DFT results

SOGGA run on Co2 Ir2 Nb1 Ti1 (space group Amm2, #38) (remark: doubtful: it includes the strain energy of another functional's geometry) finished: alloy formation enthalpy from the P63/mmc parent compounds NbIrCo and TiIrCo = -4.799 meV atom⁻¹